monoclinic SnSb3Te6 [Cm], 2D slab, 1 layer | HSE06+D3(BJ) | WF: 4.92 eV
hexagonal ZrIrP(10-10) surface [P-62m], 22.1 Å film | DFT-r2SCAN | WF: 3.25 eV
monoclinic IrPdSi2(110) surface [P21/m], 8.8 Å film | optB88-vdW | WF: 4.75 eV
tetragonal Co2Pt2Ni3(101) surface [I4/mmm], 7.8 Å film | DFT-r2SCAN | WF: 4.64 eV
rhombohedral Cu3Al4(11-20) surface [R-3m], 4.2 Å film | DFT-PBEsol | WF: 4.47 eV
tetragonal Mg3RhAg2(101) surface [P4/mmm], 9.1 Å film | WC | WF: 3.44 eV
tetragonal Pd2AuIn2(100) surface [P4/mbm], 3.7 Å film | v2-sregTM | WF: 4.52 eV
Cr2PdTe6, neutral vacant Cr site in a sheet, 36-atom cell | HISS (remark: doubtful: this k-mesh is coarse for a metal) | WF: 5.48 eV
Y3Rh2PdIn3 [P-62m], (10-10) surface, 6.5 Å film | SCAN+rVV10 | WF: 3.31 eV
orthorhombic HfNiSi3(010) surface [Cmmm], 10.1 Å film | r2SCAN+rVV10 | WF: 5.49 eV
tetragonal YCo2Ge2(100) surface [P4/nmm], 8.0 Å film | HSEsol | WF: 4.18 eV
rhombohedral CoCu4(10-11) surface [R-3m], 8.6 Å film | DFT-r2SCAN | WF: 4.47 eV
BaCoGe [P4/nmm], (101) surface, 14.8 Å film | DFT-PBEsol | WF: 3.20 eV
cubic Ta2WMn(110) surface [Fm-3m], 6.6 Å film | DFT-PBEsol | WF: 4.80 eV
tetragonal Sc2AsSb(110) surface [P4/mmm], 14.0 Å film | rMS-RPBEl | WF: 4.18 eV
tetragonal MgInSnBi(110) surface [P4mm], 7.3 Å film | DFT-HSE06 | WF: 4.11 eV